Computed values

At the HSEsol level, SnGa4Se8 [No. 160] shows a formation energy of -0.52 eV per atom.
At the DFT (r2SCAN) level, Fe5Y12C15 [No. 189] shows a largest atomic moment of 1.46 μB, a magnetisation of 0.00 T, a size of the spin polarisation at Fermi level of 0.00 % and a lead of parallel spins over the best other order of -22 meV per magnetic atom.